Q: What does r2SCAN+SOC give for the (0001) PtRh$_{3}$ surface (space group P6$_{3}$/mmc, #194) (4.4 Å thick film) (remark: doubtful)?
A: The DOS within ~0.2 eV of E$_{F}$ is 1.531 states/eV per atom.

Task: estimate the HSE06 hybrid DFT result for the (010) Cr$_{2}$MnAg$_{2}$S$_{6}$ surface (space group C2/m, #12) (15.4 Å thick film).
Answer: net magnetization 0.8 Bohr magnetons per atom

Q: What does r2SCAN+D3(BJ)-ATM give for Ti-site Zr ($\mathrm{Zr_{Ti}}$) in InTi$_{3}$N (space group Pm$\bar{3}$m, #221) (4.17% Zr substitution)?
A: The theoretical E$_{LUMO}$ − E$_{HOMO}$ is 0.000 eV.

Q: What does HISS give for AuInTe2 (space group Pccm)?
A: The theoretical bandgap is 1.5 eV.

Q: What does HSE06 hybrid DFT give for Si-site In ($\mathrm{In_{Si}}$) in SnCdSiO$_{5}$ (space group C2/c, #15) (substituted fraction x = 1/4)?
A: The theoretical widest gap in the density of states around E$_{F}$ is 2.003 eV, the theoretical E$_{LUMO}$ − E$_{HOMO}$ is 1.246 eV, the total spin moment m$_{s}$ of the cell is 1 Bohr magnetons and the maximum local spin moment is 0.408 Bohr magnetons.

Q: What does r2SCAN meta-GGA give for the (110) Al$_{2}$CoRh surface (space group Fm$\bar{3}$m, #225) (16.4 Å thick film)?
A: The work function is 5.0 eV.

Q: What does HSE06 hybrid DFT give for O-site S ($\mathrm{S_{O}}$) in Cu$_{3}$Ru$_{4}$O$_{12}$ (space group Im$\bar{3}$, #204) (substituted fraction x = 1/24)?
A: The ΔE$_{sub}$ is 1.9 eV.

Task: estimate the GGA-PBEsol result for Ir5Pt (space group P4/mmm).
Answer: B$_{0}$ 367 GPa

Q: What does r2SCAN meta-GGA give for Mo2Ru5Co (space group P4/mmm)?
A: The unit-cell edge length a is 3.801 Å, the c is 7.545 Å, the density is 11.52 g/cm^3, the nearest-neighbor distance averaged over all atoms is 2.653 Å and the average bond length from Mo to its 12 closest atoms is 2.681 Å.

Q: What does GGA-PBEsol give for the (110) Ru$_{3}$Nb$_{5}$ surface (space group P4/mmm, #123) (6.7 Å thick film)?
A: The theoretical bandgap is 0.0 eV.

Task: estimate the DFT-LDA result for a (001) slab of Bi$_{2}$O$_{2}$S (bismuth oxysulphide) (space group Pnnm, #58) (5.7 Å thick film) (remark: doubtful: the gap is so narrow that the bands may be crossed or inverted).
Answer: theoretical E$_{g}$^dir 0.133 eV

Task: estimate the r2SCAN meta-GGA result for Mg-site Sn ($\mathrm{Sn_{Mg}}$) (13-fold site) in GaMg$_{2}$ (space group P$\bar{6}$2m, #189) (substituted fraction x = 1/18).
Answer: ΔE$_{sub}$ 0.6 eV

Q: What does vdW-DF3-opt2 give for the (110) ZnCu$_{2}$La$_{3}$ surface (space group P4/mmm, #123) (5.1 Å thick film)?
A: The theoretical bandgap is 0.0 eV.

Q: What does r2SCAN meta-GGA give for BiSn$_{3}$Mg$_{4}$Ba$_{2}$ (space group P$\bar{4}$m2, #115)?
A: The unit-cell edge length a is 5.012 Å and the c is 11.94 Å.

Task: estimate the r2SCAN+SOC result for the (110) surface of fluorite-type PtSn2 (space group Fm-3m) (4.6 Å film).
Answer: work function 4.5 eV

Task: estimate the r2SCAN meta-GGA result for Sn$_{3}$Pb$_{3}$S$_{4}$TeSe (space group Cm, #8) (remark: doubtful: it includes the strain energy of another functional's geometry).
Answer: E$_{f}$ -0.5 eV atom⁻¹

Task: estimate the HSE12s result for N-site C ($\mathrm{C_{N}}$) in In$_{3}$La$_{9}$N$_{2}$ (space group P$\bar{3}$m1, #164) (substituted fraction x = 1/4).
Answer: DOS within ~0.4 eV of E$_{F}$ 0.651 states/eV per atom

Task: estimate the GGA-PBEsol result for the (010) CuHf$_{2}$Ge surface (space group P2$_{1}$/m, #11) (3.7 Å thick film).
Answer: theoretical bandgap 0.0 eV

Task: estimate the r2SCAN+SOC result for Mg$_{2}$Ca$_{6}$Ba (space group P4/mmm, #123).
Answer: DOS within ~0.4 eV of E$_{F}$ 1.095 states/eV per atom

Task: estimate the GGA-PBEsol result for Cr8Rh (space group I4/mmm).
Answer: lowest Γ-point phonon frequency excluding acoustic modes (imaginary reported as negative) 133.8 cm^-1

Q: What does r2SCAN+SOC give for the (11$\bar{2}$0) AgBaSi surface (space group P6$_{3}$/mmc, #194) (6.6 Å thick film)?
A: The work function is 2.9 eV.

Task: estimate the r2SCAN meta-GGA result for Zn$_{2}$Ag$_{3}$La (space group P6/mmm, #191).
Answer: unit-cell edge length a 5.676 Å and c 4.292 Å

Task: estimate the DFT-LDA result for SnPdAu$_{2}$ (space group I$\bar{4}$m2, #119) (remark: doubtful: it includes the strain energy of another functional's geometry).
Answer: E$_{f}$ -0.2 eV atom⁻¹

Q: What does r2SCAN meta-GGA give for CsSnFBr2 (space group P21/m)?
A: The CBM effective mass is 0.55 mₑ.